{"compound": "BiBO3", "space_group": "P21/c", "system": "(001) surface, 7.9 Å film", "method": "hybrid DFT (HSE06)", "surface energy [J/m²]": 0.40}